DFT (r2SCAN) predicts that the germanium-nitrogen pair (Ge_Y–N_O) in bixbyite Y2O3 (charge 0, on the Y site with 6 O at 2.25 to 2.33 Å) has a Bader charge of O (mean over 2 atoms 3.6 Å from the defect's centre) of -1.47 e, a Bader charge of Y (one atom 3.6 Å from the defect's centre) of 2.20 e, a Bader charge of O (one atom 3.7 Å from the defect's centre) of -1.47 e, a Bader charge of Y (one atom 3.8 Å from the defect's centre) of 2.20 e, a Bader charge of O (one atom 4.0 Å from the defect's centre) of -1.47 e and a Bader charge of Y (one atom 4.9 Å from the defect's centre) of 2.20 e.

r2SCAN+rVV10 gives a Si atom (bonded to 2 H and 2 N, and to O of the surface) of intact adsorbed SiH2(NHtBu)2 on hydroxyl-covered monoclinic ZrO2(-111) with a bridging OH density of 4.5 × 10¹⁴ cm⁻² (coverage 0.75 per nm²) (remark: a bond of the surface opens) a shortest bond length Si-H of 1.59 Å, a longest bond length Si-H of 1.62 Å, a shortest bond length Si-N of 1.75 Å, a longest bond length Si-N of 1.79 Å, a bond length Si-O (to the surface) of 1.71 Å and a height above the adsorbate-free surface's top heavy atom of 0.6 Å.

hybrid DFT (HSE06) gives nitrogen substituting for oxygen in amorphous indium gallium zinc oxide (In:Ga:Zn = 3:1:2) (at an O site originally bonded to Zn at 1.93 Å, In at 2.17 Å, Zn at 2.22 Å, In at 2.26 Å, Fermi level at the conduction band minimum, against ½N2 and ½O2) (remark: a learned potential made the glass; not checked against measurements, and a related check on crystals missed; one site in one model; includes a lasting rearrangement of the glass) a formation energy (charge +1) of 5.20 eV.

transition-state theory on HSE06-D3(BJ)//r2SCAN+rVV10 gives the reaction CH3* → CH2* + H* (decomposition of an adsorbed fragment; the group's H moves to a surface Ga atom that is two bonds from its site, and its C atom bonds to a surface As atom that is bonded to its site) at two bonded surface atoms (Ga-CH3 and As-H) on otherwise clean GaAs(110) (1.35 nm² cell) (remark: r2SCAN+rVV10 missed its lab check on barriers) a log10 of the rate constant of crossing the barrier in s⁻¹ (400 °C) of -11.5, a log10 of the rate constant of crossing the barrier in s⁻¹ (550 °C) of -7.0 and a log10 of the rate constant of crossing the barrier in s⁻¹ (700 °C) of -3.9.

r2SCAN on r2SCAN+rVV10 geometries gives the reaction W-O + HF → W-F + H-O of one molecule with one W-O bond in non-crystalline WO3 (at one 1.69 Å bond picked as typical, with the attacked W bonded to 6 O, and the leaving O to 1 W) (remark: barely checked against measurements; a learned potential made the glass; its cells are open ones, with large voids; probably about 0.2 eV too low, to judge by coupled cluster on molecules; the search is unsure in glasses with a metal; the attacked bond doesn't fully break) a transition-state energy (relative to the free gas and the empty glass) of 0.70 eV and an activation barrier (from the molecule's lowest state beside the bond) of 1.05 eV.

PBE0-D3(BJ)//ωB97X-D3(BJ) predicts that the ligand exchange Rh(acac)(COD) + BCl3 → Rh(COD)Cl + BCl2OC(CH3)(CHC(CH3)(O)) in the gas phase (acac: acetylacetonate, cod: 1,5-cyclooctadiene) (remark: not checked against measurements) has a transition-state enthalpy at 298 K (relative to the separated reactants, singlet path, step 1 of 2) of -7.8 kJ/mol.

DD-PBE0 on HSE06 geometries gives hafnium-site vanadium in monoclinic HfO2 in P21/c (charge -1, spin 1, about C1 symmetry, nucleus: V with 7 O at 2.02 to 2.30 Å, part of the defect and with the most spin) a net spin on the atom (in its Voronoi cell) of 1.888 electrons.

RPBE gives an ordered alloy with Mn on 1 of 16 W sites in W in Im-3m (neutral W15Mn cell of symmetry Pm-3m, in tension along [100], other stresses relaxed) a true tensile stress (at 15% tensile strain) of 24.8 GPa, a true tensile stress (at 16.2% tensile strain) of 24.6 GPa and a true tensile stress (at 17.5% tensile strain) of 23.7 GPa.

hybrid DFT (HSE06) gives the fluorine-fluorine pair (F_O–F_O) in theta-Al2O3 (charge +1, spin 1/2, on the O site with 3 Al at a mean 1.83 Å and the O site with 3 Al at a mean 1.79 Å, about C1 symmetry, nucleus: O with 4 Al at 1.79 to 2.00 Å, 3.27 Å from the atom with the most spin) (remark: this charge is never the stable one) a principal ¹⁷O hyperfine value (smallest in size) of -42.1 MHz, a principal ¹⁷O hyperfine value (middle in size) of -42.3 MHz, a principal ¹⁷O hyperfine value (largest in size) of -58.1 MHz and a core-polarization part of the isotropic ¹⁷O hyperfine coupling of 3.35 MHz.

RPBE ΔSCF on r2SCAN+rVV10 geometries gives a surface Ta atom (bonded to 5 N, and to Cl of the adsorbate; 0.7 Å below the adsorbate-free surface's top heavy atom; one of 2 alike) beside intact adsorbed TaCl5 on adsorbate-free cubic-phase TaN(100) with structural distortion (coverage 0.65 per nm²) (remark: its lab check passed, but had no case like this; the thin slab distorts; the surface is metastable, as it has a lower form; the slab is probably too thin, so it may be 0.4 eV off; its calibration, in a metal, may not carry over) a core-level Ta 4f7/2 binding energy (from the Fermi level, calibrated to one measured line) of 23.95 eV.

hybrid DFT (HSE06) gives gallium-site technetium in β-Ga2O3 in C2/m (charge +3, spin 1/2, on the Ga site with 4 O at a mean 1.84 Å, about Cs symmetry, nucleus: O with 1 Tc at 1.75 Å and 1 Ga at 2.18 Å, 1.75 Å from the atom with the most spin) an isotropic ¹⁷O hyperfine coupling a of -3.06 MHz, an axial ¹⁷O hyperfine coupling b (A∥ = a + 2b) of -12.4 MHz, a quadrupole coupling eQVzz/h of ¹⁷O of 3.39 MHz, a field-gradient asymmetry η of 0.84, a net spin on the atom (in its Voronoi cell) of 0.048 electrons and a net s spin on the atom (in its PAW sphere) of 0.001 electrons.

HSE06 on r2SCAN+rVV10 geometries gives a bilayer of BiTeCl (Cl-Bi-Te from the bottom) on BiTeCl (Te-Bi-Cl from the bottom) in AbC AcB stacking (sites lettered from the bottom, anions in capitals) (remark: not checked against measurements) a valence band maximum relative to the vacuum above (at 0.24 of the way from Γ to K) of -6.324 eV, a share of the valence band maximum on layer 1 from the bottom of 19 %, a share of the valence band maximum on layer 2 from the bottom of 81 %, a conduction band minimum relative to the vacuum above (at Γ) of -3.973 eV, a share of the conduction band minimum on layer 1 from the bottom of 71 % and a share of the conduction band minimum on layer 2 from the bottom of 29 %.

rev-vdW-DF2//r2SCAN+rVV10 gives the etch step (*Ge)2(*GeBr)GeBr + H2O(g) → (*Ge)2GeBr(OH) + *GeHBr (H2O breaking the Ge-Ge dimer bond) on Ge(100)-(2×1), with one Br on each dimer atom (1.28 nm² cell) (remark: not checked against measurements) an adsorption energy before reaction (negative if bound) of -0.47 eV, a reaction energy (from the separated reactants to the product) of 0.97 eV and a reaction energy (from the separated reactants to the product, at the best site found) of 0.79 eV.

PBEsol on HSE06 geometries gives the nitrogen-selenium pair (N_Si–Se_Si) in diamond cubic Si in Fd-3m (charge 0, spin 1/2, about C3v symmetry) (remark: the cell is far too small for this state; sensitive to the k-mesh) a net spin on all the N atoms of 0.02 electrons, a net spin on all the Se atoms of 0.03 electrons and a net spin on all the Si atoms of 0.95 electrons.

DFT (r2SCAN) gives a Zn atom (bonded to 5 O; 2.72 Å from the defect) at interstitial H (charge -1; as H on metal; nearest metals Zn at 1.7 Å, In at 1.9 Å, Zn at 2.7 Å, Zn at 2.8 Å and Zn at 3.0 Å) in indium zinc oxide (amorphous, 1 In per 5 Zn) (remark: such values missed their lab check; a learned potential made the glass; usually not the lowest form at this charge; includes a lasting rearrangement of the glass) a quadrupole coupling C_Q of ⁶⁷Zn of 15.8 MHz and a field-gradient asymmetry η of 0.29.

DD-PBE0 on HSE06 geometries gives Si on La's site in hexagonal La2O3 in P-3m1 (charge 0, spin 1/2, about Cs symmetry, nucleus: La with 7 O at 2.35 to 2.74 Å, 8.64 Å from the atom with the most spin) (remark: hardly checked against measurements for such a metal; this charge is never the stable one; probably depends on the cell's size; the orbital term is left out, and may be large; the isotropic part lacks core polarization) an isotropic ¹³⁹La hyperfine coupling a of 12.7 MHz and an axial ¹³⁹La hyperfine coupling b (A∥ = a + 2b) of -0.25 MHz.